We ran rev-vdW-DF2 on a bilayer of α-In2Se3-type In2S3 (fourfold side down) on α-In2Se3-type In2S3 (fourfold side up) in AcBbA CbBaC stacking (sites lettered from the bottom, anions in capitals) (remark: not checked against measurements; a layer's own planes slip at some shifts, so it may keep its form only by symmetry; sensitive to the choice of valence shells) and found that its energy relative to AcBbA BaAcB stacking is -2.63 meV per unit cell and its distance from the top atomic plane of the lower layer to the bottom atomic plane of the upper layer is 2.931 Å.